DFT-r2SCAN gives an O atom (bonded to 1 In and 3 Zn; 3.10 Å from the defect) at interstitial H (charge +1; as a hydroxyl; nearest metals Ga at 2.3 Å, Ga at 2.7 Å, Zn at 2.7 Å, In at 2.8 Å and Zn at 3.0 Å) in InGaZnO$_4$ (amorphous, quench rate = 270 K/ps) (remark: not checked against measurements; a learned potential made the glass; without the cell's charged background, about 0.2 eV higher per unit of positive charge; with the core hole its sign may differ) an initial-state O 1s binding-energy shift (relative to its element's mean in the defect-free film) of 0.52 eV and an initial-state O 1s binding-energy shift (relative to the same atom without the defect) of 0.36 eV.